Computed values

Compound  Case  Method  Remark  r(N-C) [Å]  r(N-Sn) [Å]  H···A distance as acceptor A in O–H···A [Å]  Height h above the top non-H atom of the adsorbate-free slab [Å]
hydroxylated wurtzite ZnO(10-10) bearing terminal OH, bridging OH and H<sub>2</sub>O at 3.0, 3.0 and 3.0 per nm² respectively  N atom (in C6H18N3Sn; bonded to 2 C and Sn; accepting an H bond from O) of the adsorbed product of the step O-H* + Sn(NMe2)4 → O-Sn(NMe2)3* + HNMe2, adsorbed at a surface density of 0.75 × 10¹⁴ per cm²  r2SCAN+rVV10  the product may have lower forms  1.47  2.12  1.62  1.0